PBEsol+D3 run on Ga2AlInO6 [R3] (remark: doubtful: it includes the strain energy of another functional's geometry) finished: energy of mixing from GaAlO3 and GaInO3 in the R32 structure = 0.950 meV/atom